DFT results

When TiHfCN (space group No. 123) is calculated with PBEsol, the ΔE_f is -1.5 eV per atom.
We ran BLYP on Nb2Mo3 (space group No. 166) and found that its ΔE_f is -0.1 eV per atom.
When GaAl2P2Sb (space group No. 156) is calculated with MS2 (remark: doubtful: it includes the strain energy of another functional's geometry), the ΔE_f is -0.5 eV per atom.
We ran WC on Cd2HgS2Se (space group I-4m2) (remark: doubtful: it includes the strain energy of another functional's geometry) and found that its ΔE_f is -0.4 eV per atom.